Compound; Space group; Functional; Absorption of a small sphere in water (400 to 700 nm) [μm²/μm³]; Absorption of a small sphere in water (700 to 1350 nm) [μm²/μm³]
La4Au2N; I4/mmm, no. 139; r²SCAN; 27; 7.8
Sc2MgSi2; P4/mbm, no. 127; r²SCAN; 14; 5.2
Ag3GaAl; Cmcm, no. 63; r²SCAN; 12; 2.6
TaZn3; Pm-3m, no. 221; r²SCAN; 13; 8.1
rock salt ytterbium arsenide; -; r²SCAN; 22; 16
Pa2MgIr2; P4/mbm; r²SCAN; 12; 4.4
W3Mo4; I4/mmm, no. 139; r²SCAN; 9.3; 5.0
CrRh2O6; P4_2/mnm, no. 136; r²SCAN; 9.4; 12
La4CoAu2; C2/m; r²SCAN; 21; 5.5
CsTlAgCl4; Cmcm, no. 63; r2SCAN+rVV10; 6.9; 22
Sr2AuGe2; C2/m, no. 12; r²SCAN; 15; 6.7
HfGa2Al3; P-4m2; r²SCAN; 11; 4.3